First-principles data

| compound | symmetry | theory | heat of formation [eV atom⁻¹] |
|---|---|---|---|
| ScMgSn2 | P4/mmm | r²SCAN | -0.39 |